At the MS1 level, Mg4In3Ge [P4/mmm] (remark: doubtful) shows a density of electronic states g(E) within roughly 0.2 eV on either side of the Fermi level of 0.379 states/eV per atom.

According to DFT (r2SCAN), Y2Si2O7 [Fd-3m] (+1% strain along the [110] axis, no transverse cell relaxation) has a strain energy Es of 1.169 meV/atom and a uniaxial stress (tension positive) of 4.165 GPa.

According to GFN1-xTB (tight binding), Nb8Mo [I4/mmm] has a frequency of the lowest Γ-point optical mode (negative values denote imaginary frequencies) of 73.13 cm^-1.

At the r2SCAN+D4 level, C2H8ClN5O [P-1] (-3% uniaxial strain along [001]) shows a calculated direct gap Eg,dir of 4.860 eV.

According to DFT (LDA), Ru3Ir [P3m1] has a density of electronic states g(E) within roughly 0.4 eV on either side of the Fermi level of 0.805 states/eV per atom.

According to hybrid DFT (HSE06), In2AlAs3 [Cm] (on the lattice of In2AlSb3) has a calculated E_gap of 0.0 eV.

At the PET-MAD-S 1.6 (machine-learned potential) level, CsKP3 [Fmmm] shows an enthalpy of formation of -0.6 eV atom⁻¹.

At the r2SCAN+D4 level, C12H6N2O2S [P21/c] (at 6 GPa) shows a calculated E_gap of 1.6 eV.

At the r2SCAN+SOC level, TiGa3 [Pm-3m] shows a density of electronic states g(E) within roughly 0.2 eV on either side of the Fermi level of 0.536 states/eV per atom.

According to r2SCAN+D3(BJ), 3R-MoSe2 (-2% [0001] uniaxial strain) has an average volume per atom of 20 Å³ per atom.

At the hybrid DFT (HSE06) level, Cu2CrGaO4 [P-3m1] (spins up-up-down) shows a largest atomic spin magnetic moment of 2.871 Bohr magnetons and a ΔE relative to the FM-initialised state of -10.69 meV per Cr atom.

According to DFT (r2SCAN), HfCoGa2 [Cmcm] has an enthalpy of formation of -0.5 eV atom⁻¹.

At the DFT (r2SCAN) level, Cd4AsSe2I [Fmm2] shows an average volume per atom of 31 Å³ per atom.

At the DFT (PBEsol) level, MgHfPtZn [P4/nmm] shows a density of electronic states g(E) within roughly 0.4 eV on either side of the Fermi level of 0.407 states/eV per atom.

According to GW (G0W0 from r2SCAN), GeSi4C5 [P3m1] (keeping the SnSi4C5 lattice) has a calculated E_gap of 2.6 eV.

According to hybrid DFT (HSE06), Ba3HfTi2O9 [Amm2] ((010) in-plane biaxial strain of -0.75%) has a calculated E_gap of 4.0 eV.

According to DFT (r2SCAN), Ru2GeSi [P2_1] has an average volume per atom of 14 Å³ per atom.

At the DFT (PBEsol) level, InAl5As3Bi3 [P3m1] (remark: without LO-TO splitting) shows an ω_max(Γ) of 349 cm^-1.

At the vdW-DF3-opt2 level, Zr2MnZn [P4/mmm] (under an applied pressure of 7.5 GPa) shows a density of electronic states g(E) within roughly 0.2 eV on either side of the Fermi level of 0.745 states/eV per atom and an average vF of 3.583 10⁵ m/s.

At the HSE06+BSE level, Pb2GeO4 [I4/mmm] (keeping the Ca2GeO4 lattice) shows a median ħω of optical transitions of 6.423 eV.

According to DFT (r2SCAN), SrNiGe2 [Cmcm] has an average volume per atom of 20 Å³ per atom.

According to DFT (r2SCAN), ScAuIn5 [P4/mmm] (-2% [001] uniaxial strain) has an average strain perpendicular to the loading direction of 0.739 %.

According to RPA@PBEsol, V2Ni [I4/mmm] (remark: doubtful: it includes the strain energy of another functional's geometry) has an enthalpy of formation of 0.0 eV atom⁻¹.

According to Stillinger-Weber (force field), Cd2Hg3S2Se3 [Cm] ((100) in-plane biaxial strain of -2.4%) has an average volume per atom of 26 Å³ per atom.